Calculated properties

Within DFT-r2SCAN, Sc3ZnIn2 (space group P4/mmm, No. 123) is found to have a plasma frequency ω_p of 2.87 eV, a root-mean-square Fermi velocity of 3.87 ×10⁵ m/s, a figure of merit ρ_0λ of 27.9 ×10⁻¹⁶ Ω m², a ħω_p,min of 1.48 eV, a max. plasma freq. of 3.35 eV and a best-axis ρλ of 20.9 ×10⁻¹⁶ Ω m².
WMo5 (space group C2/m, No. 12) was studied in DFT-r2SCAN, where its plasma frequency ω_p equals 7.95 eV, its root-mean-square Fermi velocity equals 8.58 ×10⁵ m/s, its figure of merit ρ_0λ equals 7.02 ×10⁻¹⁶ Ω m², its ħω_p,min equals 7.92 eV, its max. plasma freq. equals 7.98 eV and its best-axis ρλ equals 6.88 ×10⁻¹⁶ Ω m².
Zr5MoRu4 (space group P4/mmm) was studied in DFT-r2SCAN, where its plasma frequency ω_p equals 4.57 eV, its root-mean-square Fermi velocity equals 5.54 ×10⁵ m/s, its figure of merit ρ_0λ equals 14.5 ×10⁻¹⁶ Ω m², its ħω_p,min equals 3.53 eV, its max. plasma freq. equals 5.02 eV and its best-axis ρλ equals 11.7 ×10⁻¹⁶ Ω m².
Within DFT-r2SCAN, Sr2Au6Al3 (space group R-3c, No. 167) is found to have a plasma frequency ω_p of 3.58 eV, a root-mean-square Fermi velocity of 5.30 ×10⁵ m/s, a figure of merit ρ_0λ of 22.1 ×10⁻¹⁶ Ω m², a ħω_p,min of 3.18 eV, a max. plasma freq. of 3.77 eV and a best-axis ρλ of 20.0 ×10⁻¹⁶ Ω m².
Within DFT-r2SCAN, NbMnP (space group Pnma, No. 62) is found to have a plasma frequency ω_p of 3.00 eV, a root-mean-square Fermi velocity of 3.03 ×10⁵ m/s, a figure of merit ρ_0λ of 17.9 ×10⁻¹⁶ Ω m², a ħω_p,min of 2.81 eV, a max. plasma freq. of 3.22 eV and a best-axis ρλ of 15.3 ×10⁻¹⁶ Ω m².
Cu3Al2 (space group R-3m, No. 166) was studied in DFT-r2SCAN, where its plasma frequency ω_p equals 7.45 eV, its root-mean-square Fermi velocity equals 12.8 ×10⁵ m/s, its figure of merit ρ_0λ equals 11.5 ×10⁻¹⁶ Ω m², its ħω_p,min equals 6.93 eV, its max. plasma freq. equals 7.69 eV and its best-axis ρλ equals 10.8 ×10⁻¹⁶ Ω m².
Within DFT-r2SCAN, ScZrMn4 (space group F-43m) is found to have a plasma frequency ω_p of 2.87 eV, a root-mean-square Fermi velocity of 2.73 ×10⁵ m/s and a figure of merit ρ_0λ of 17.3 ×10⁻¹⁶ Ω m².
Within DFT-r2SCAN, Ba4Pd4Si3 (space group C2/c) is found to have a plasma frequency ω_p of 2.03 eV, a root-mean-square Fermi velocity of 3.34 ×10⁵ m/s, a figure of merit ρ_0λ of 42.3 ×10⁻¹⁶ Ω m², a ħω_p,min of 1.59 eV, a max. plasma freq. of 2.46 eV and a best-axis ρλ of 31.0 ×10⁻¹⁶ Ω m².
Within r²SCAN+rVV10, Sr3Bi2O (space group Cmcm) is found to have a plasma frequency ω_p of 4.33 eV, a root-mean-square Fermi velocity of 12.1 ×10⁵ m/s, a figure of merit ρ_0λ of 31.9 ×10⁻¹⁶ Ω m², a ħω_p,min of 0.12 eV, a max. plasma freq. of 6.04 eV and a best-axis ρλ of 15.7 ×10⁻¹⁶ Ω m².
NbVCAs (space group P6_3mc, No. 186) was studied in DFT-r2SCAN, where its plasma frequency ω_p equals 4.49 eV, its root-mean-square Fermi velocity equals 4.78 ×10⁵ m/s, its figure of merit ρ_0λ equals 12.1 ×10⁻¹⁶ Ω m², its ħω_p,min equals 4.09 eV, its max. plasma freq. equals 5.19 eV and its best-axis ρλ equals 9.50 ×10⁻¹⁶ Ω m².
Within DFT-r2SCAN, Fe2Rh5ZnB2 (space group P4/mbm, No. 127) is found to have a plasma frequency ω_p of 3.50 eV, a root-mean-square Fermi velocity of 4.01 ×10⁵ m/s, a figure of merit ρ_0λ of 18.7 ×10⁻¹⁶ Ω m², a ħω_p,min of 2.53 eV, a max. plasma freq. of 4.89 eV and a best-axis ρλ of 9.48 ×10⁻¹⁶ Ω m².
Within DFT-r2SCAN, Sc3Co8Sn (space group P3m1, No. 156) is found to have a plasma frequency ω_p of 2.36 eV, a root-mean-square Fermi velocity of 2.05 ×10⁵ m/s, a figure of merit ρ_0λ of 20.7 ×10⁻¹⁶ Ω m², a ħω_p,min of 2.35 eV, a max. plasma freq. of 2.40 eV and a best-axis ρλ of 20.4 ×10⁻¹⁶ Ω m².
Within DFT-r2SCAN, Hf3Pd2Al7 (space group R-3m, No. 166) is found to have a plasma frequency ω_p of 3.18 eV, a root-mean-square Fermi velocity of 4.84 ×10⁵ m/s, a figure of merit ρ_0λ of 25.8 ×10⁻¹⁶ Ω m², a ħω_p,min of 3.01 eV, a max. plasma freq. of 3.25 eV and a best-axis ρλ of 25.5 ×10⁻¹⁶ Ω m².
Ti3O (space group P-31c, No. 163) was studied in DFT-r2SCAN, where its plasma frequency ω_p equals 1.51 eV, its root-mean-square Fermi velocity equals 1.43 ×10⁵ m/s, its figure of merit ρ_0λ equals 36.1 ×10⁻¹⁶ Ω m², its ħω_p,min equals 1.18 eV, its max. plasma freq. equals 2.01 eV and its best-axis ρλ equals 22.8 ×10⁻¹⁶ Ω m².
Mg8CuIn2 (space group Immm, No. 71) was studied in DFT-r2SCAN, where its plasma frequency ω_p equals 5.38 eV, its root-mean-square Fermi velocity equals 8.42 ×10⁵ m/s, its figure of merit ρ_0λ equals 15.2 ×10⁻¹⁶ Ω m², its ħω_p,min equals 5.17 eV, its max. plasma freq. equals 5.50 eV and its best-axis ρλ equals 14.9 ×10⁻¹⁶ Ω m².
CuAl2O4 (space group Fd-3m) was studied in DFT-r2SCAN, where its plasma frequency ω_p equals 0.36 eV, its root-mean-square Fermi velocity equals 1.00 ×10⁵ m/s and its figure of merit ρ_0λ equals 402 ×10⁻¹⁶ Ω m².